Calculated properties

- Zr6C2N (P42/mnm): DFT (r2SCAN) enthalpy of formation -0.95 eV per atom
- PdPb2BaO4 (I4/mmm): DFT (r2SCAN) (remark: doubtful: the cell and its end members may not have kept one structure) mixing enthalpy with respect to I4/mmm Ba3PdO4 and I4/mmm Pb3PdO4 56.58 meV atom⁻¹